Simulation summary

hexagonal CoSb6Te2 (#189) was studied in GGA-PBEsol, where its volume equals 26.4 Å³/atom.
Within PET-MAD-S 1.6 (machine-learned potential), tetragonal ordered Sc0.5In0.25Al0.25N (#119) (biaxially strained by +1.6% in the (100) plane, cell otherwise fixed) is found to have an energy relative to the unstrained cell of 8.526 meV/atom and a mean in-plane stress, positive in tension of 7.448 GPa.
Within GFN1-xTB (tight binding), a sheet of WS2 is found to have a theoretical smallest direct gap of 2.159 eV.
orthorhombic K3PS2Se2 (#42) was studied in GGA-PBE, where its static dielectric constant equals 8.0.